Computed values

[MS2] TaHf3S3Se5 (Pm), nanosheet, 1-layer slab: density of states N(E) averaged over approximately EF ± 0.2 eV = 0.292 states/eV per atom
[PBEsol] Sn4Pt(001) surface (Ccce), 12.8-Å-thick slab: density of states N(E) averaged over approximately EF ± 0.2 eV = 0.475 states/eV per atom
[PBEsol] VNb2CN2 (I4/mmm): density of states N(E) averaged over approximately EF ± 0.2 eV = 0.575 states/eV per atom, G_VRH = 159.2 GPa, Hill-averaged Young's modulus = 397.8 GPa, elastic modulus C11 = 563.4 GPa, elastic modulus C12 = 271.1 GPa, elastic modulus C13 = 95.85 GPa
[PBEsol] ordered CdS0.5Se0.5(110) surface (P4/mmm), 13.8-Å-thick slab (remark: doubtful): density of states N(E) averaged over approximately EF ± 0.2 eV = 0.110 states/eV per atom
[PBEsol] δ2-molybdenum mononitride(10-10) surface, 7.5-Å-thick slab: density of states N(E) averaged over approximately EF ± 0.2 eV = 0.860 states/eV per atom
[optB88-vdW] CrB-type calcium monosilicide(001) surface (Cmcm), 5.8-Å-thick slab: density of states N(E) averaged over approximately EF ± 0.2 eV = 1.104 states/eV per atom
[PBEsol] CuNiTi(110) surface (I4mm), 11.1-Å-thick slab: density of states N(E) averaged over approximately EF ± 0.2 eV = 0.655 states/eV per atom
[WC] VFe, (110) film, about 10 Å thick, with Co for the outermost V (remark: doubtful): density of states N(E) averaged over approximately EF ± 0.2 eV = 1.161 states/eV per atom, near-EF spin polarization = -16.37 %, maximum site-projected spin moment = 2.498 Bohr magnetons
[PBEsol] Al4TaTi(010) surface (Amm2), 5.9-Å-thick slab: density of states N(E) averaged over approximately EF ± 0.2 eV = 0.643 states/eV per atom
[r2SCAN] Al5Cu3Ni2(010) surface (Cm), 4.0-Å-thick slab: density of states N(E) averaged over approximately EF ± 0.2 eV = 0.469 states/eV per atom
[r2SCAN] AlAg(0001) surface (R-3m), 9.0-Å-thick slab (remark: doubtful): density of states N(E) averaged over approximately EF ± 0.2 eV = 0.333 states/eV per atom
[LDA] orthorhombic nickel germanide(001) surface (Pnma), 11.5-Å-thick slab: density of states N(E) averaged over approximately EF ± 0.2 eV = 0.459 states/eV per atom
[PBE] B2 iron monoaluminide(110) surface, 10.1-Å-thick slab: density of states N(E) averaged over approximately EF ± 0.2 eV = 0.970 states/eV per atom, near-EF spin polarization = -51.14 %, maximum site-projected spin moment = 2.040 Bohr magnetons
[PBE] Pt2Mo-type VNi2 (Immm), (001) surface, 11.3 Å film: density of states N(E) averaged over approximately EF ± 0.2 eV = 1.203 states/eV per atom
[PBEsol] LaRhSi3 (I4mm), (100) surface, 6.4 Å film (remark: doubtful: the k-mesh, or the interpolation on it, may be too coarse): density of states N(E) averaged over approximately EF ± 0.2 eV = 0.420 states/eV per atom
[PBE] Ti2CN(11-20) surface (R-3m), 6.1-Å-thick slab: density of states N(E) averaged over approximately EF ± 0.2 eV = 0.557 states/eV per atom
[WC] NiPtGe2(100) surface (Pmn21), 3.6-Å-thick slab: density of states N(E) averaged over approximately EF ± 0.2 eV = 0.443 states/eV per atom
[PBEsol] ordered RuGa0.5Al0.5(110) surface (P4/mmm), 8.4-Å-thick slab: density of states N(E) averaged over approximately EF ± 0.2 eV = 0.981 states/eV per atom
[r2SCAN] tetragonal lanthanum dicarbide(110) surface, 11.2-Å-thick slab: density of states N(E) averaged over approximately EF ± 0.2 eV = 0.359 states/eV per atom
[PBE] Pd2CoMn(110) surface (Pmmm), 8.9-Å-thick slab: density of states N(E) averaged over approximately EF ± 0.2 eV = 0.996 states/eV per atom, near-EF spin polarization = -65.79 %, maximum site-projected spin moment = 3.966 Bohr magnetons
[PBE] MoTi(010) surface (Cmmm), 9.3-Å-thick slab: density of states N(E) averaged over approximately EF ± 0.2 eV = 1.200 states/eV per atom
[r2SCAN] WHfO4 (Pmn21), (100) surface, 7.6 Å film: density of states N(E) averaged over approximately EF ± 0.2 eV = 0.252 states/eV per atom
[LDA] NiCuAl (I4mm), (100) surface, 7.3 Å film (remark: doubtful): density of states N(E) averaged over approximately EF ± 0.2 eV = 0.585 states/eV per atom
[PBEsol] W2TaGe2Si4(010) surface (Cm), 6.9-Å-thick slab: density of states N(E) averaged over approximately EF ± 0.2 eV = 0.700 states/eV per atom
[PBEsol] CoMn2O3(001) surface (Immm), 13.4-Å-thick slab: density of states N(E) averaged over approximately EF ± 0.2 eV = 0.665 states/eV per atom, near-EF spin polarization = -13.16 %, maximum site-projected spin moment = 3.795 Bohr magnetons
[PBE] S-phase Al2CuMg: density of states N(E) averaged over approximately EF ± 0.2 eV = 0.275 states/eV per atom
[PBE] tungsten disilicide, slab cut parallel to the (0001) plane, thickness ≈ 9 Å, Mo substituted for the outermost W: density of states N(E) averaged over approximately EF ± 0.2 eV = 0.481 states/eV per atom
[RPBE] PdNiGe (P4/nmm), (100) surface, 7.3 Å film: density of states N(E) averaged over approximately EF ± 0.2 eV = 0.481 states/eV per atom
[LDA] CrGeTe2(10-10) surface (P-3m1), 3.6-Å-thick slab: density of states N(E) averaged over approximately EF ± 0.2 eV = 0.575 states/eV per atom, near-EF spin polarization = 62.60 %, maximum site-projected spin moment = 4.195 Bohr magnetons
[PBE] NbTiC2(11-20) surface (R-3m), 6.2-Å-thick slab: density of states N(E) averaged over approximately EF ± 0.2 eV = 0.558 states/eV per atom
[AM05] ScLi (P4/mmm): density of states N(E) averaged over approximately EF ± 0.2 eV = 1.186 states/eV per atom, average Fermi velocity = 2.849 10⁵ m/s
[r²SCAN+rVV10] Ti2BC(100) surface (P21/m), 8.7-Å-thick slab: density of states N(E) averaged over approximately EF ± 0.2 eV = 0.332 states/eV per atom